reactant complex of the gas-phase oxidative addition Ru(cod)(CO)2 + CH3OH → RuH(CH3O)(cod)(CO)2, singlet; cod: 1,5-cyclooctadiene | ωB97X-D3(BJ) | scissile O–H bond distance: 0.96 Å | MBO(O–H) for the bond broken during the reaction: 0.95 | r_Ru–O (bond formed during the reaction): 2.37 Å | bond order (Mayer) of the Ru–O bond formed on going from reactants to products: 0.21 | r_Ru–H (bond formed during the reaction): 2.79 Å | bond order (Mayer) of the Ru–H bond formed on going from reactants to products: 0.00